Crystal & Space group & Theory & Remark & Bulk modulus [GPa] \\
\hline
intermetallic CoPt₂Pd₂ & No. 139 & PBEsol & - & 237 \\
intermetallic YZr₃Al₈ & No. 156 & MACE-MPA-0 (machine-learned potential) & - & 116 \\
potassium rubidium cadmium phosphide (K₃RbCdP₂) & No. 160 & PET-OMat-S (machine-learned potential) & - & 15 \\
V4Fe5Ga & P4/mmm & PET-OMat-S (machine-learned potential) & - & 182 \\
yttrium gold aluminum silicide (Y₃AuAl₃Si₂) & No. 189 & SevenNet-l3i5 (machine-learned potential) & - & 85 \\
TiV3C2AsP & Cm & PET-OMat-S (machine-learned potential) & - & 193 \\
Ta2VCr & P4/mmm & MACE-MPA-0 (machine-learned potential) & - & 209 \\
Ba3CaO4 & Pm-3m & r2SCAN & - & 81 \\
Zr₂HfS₅Te & No. 1 & PET-OMat-S+D3(BJ) (machine-learned potential) & - & 34 \\
intermetallic Mg₅AgZn₂ & No. 140 & PET-OMat-S (machine-learned potential) & - & 45 \\
Au₂BaSiS₂Se₂ & No. 18 & MACE-MPA-0 (machine-learned potential) & - & 16 \\
barium silver antimonide (BaAg₄Sb₂) & No. 136 & PET-OMAD-S (machine-learned potential) & - & 62 \\
intermetallic RuAl₅ & No. 140 & PBEsol & - & 110 \\
intermetallic HfTaMn₂ & No. 123 & MACE-MPA-0 (machine-learned potential) & - & 205 \\
intermetallic Ta₅Ru & No. 65 & PET-MAD-S 1.6 (machine-learned potential) & - & 167 \\
AgPb2ClBr4 & C2/m & MACE-MPA-0+D3(BJ) (machine-learned potential) & - & 37 \\
TaMoReSe6 & Cm & rVV10 & - & 49 \\
intermetallic Au₂Zn₂Al & No. 36 & PET-OMat-S (machine-learned potential) & - & 79 \\
TaWCN & P-6m2 & PBEsol & - & 369 \\
ZnCd3Si4As8 & C2 & PET-OMat-S (machine-learned potential) & - & 60 \\
intermetallic Co₅Pd & No. 164 & PBEsol & - & 236 \\
intermetallic Nb₆CoRh & No. 200 & PET-OMat-S (machine-learned potential) & - & 191 \\
yttrium scandium nitride (Y₂ScN₃) & No. 36 & MACE-MPA-0 (machine-learned potential) & doubtful & 121 \\
Al₂Ga₄As₃P₃ & No. 5 & PBEsol & - & 78 \\